First-principles data

Formula, Case, Method, Remark, ¹⁷O quadrupolar coupling constant C_Q [MHz], ηQ
a-InGaZnO4 (cooling rate 270 K/ps), "O atom (bonded to 2 Ga and 1 Zn; 3.15 Å from the defect) at an O vacancy (charge 0; the missing O was bonded to 1 In and 2 Zn; nearest metals Zn at 1.7 Å, Zn at 1.7 Å, In at 2.5 Å, Ga at 3.6 Å and Zn at 3.6 Å)", r²SCAN, such values missed their lab check; a learned potential made the glass, 4.97, 0.42